a-SiO2, 1.4 free OH per square nanometre, ligand transfer O* + Hacnac → O-H* + acnac* (acnac = 4-iminopent-2-en-2-olate), which hands acnac to a top Si atom (originally bonded to 4 O), periodic surface cell, 1.45 nm² in area / r2SCAN+rVV10 (remark: another Si also takes a fifth neighbour, which the equation doesn't show; one patch of a glass that a learned potential made; the site is in a strained three-membered ring; the surface is metastable, as it has a lower form) / length of the new O-Si bond in the product 1.65 Å / length of the new H-O bond in the product 0.97 Å